DFT results

Q: What does r2SCAN give for amorphous W–Y–N (72 at.% W, 15 at.% Y and 13 at.% N) (remark: a learned potential made the glass; the alloy has partly unmixed)?
A: The Kubo-Greenwood resistivity at 300 K is 197 uOhm cm.